Simulation summary

At the r2SCAN with half a core hole level, the O atom (of those within 4 Å) whose 1s level changes most at an O vacancy (charge 0) in amorphous InGaZnO4 (remark: such values missed their lab check; a learned potential made the glass; some sites may ionize in a larger cell; some sites include a lasting rearrangement of the glass) shows an average oxygen K-edge X-ray absorption threshold of 64 sites, taken where the cross section reaches 0.25 Mb with 1 eV broadening and calibration against the measured peak of ZnO of 531.63 eV, a minimum O K-edge absorption onset over 64 sites (cross-section threshold 0.25 Mb, 1 eV broadening, calibrated to the measured ZnO peak) of 530.28 eV, an O K-edge XANES onset energy (maximum across 64 sites, 0.25 Mb cross-section criterion, 1 eV broadening, energy scale aligned with the measured ZnO peak) of 532.95 eV, a standard deviation (1σ) of the O K-edge absorption onset over 64 sites of 0.56 eV, an average O K-edge XAS onset for the 3 atoms with 2 Ga and 1 Zn nearest neighbors (σ_abs = 0.25 Mb, 1 eV broadening, calibrated against the measured peak of ZnO) of 532.60 eV and an average O K-edge XAS onset for the 6 atoms with 1 Ga and 2 Zn nearest neighbors (σ_abs = 0.25 Mb, 1 eV broadening, calibrated against the measured peak of ZnO) of 531.79 eV.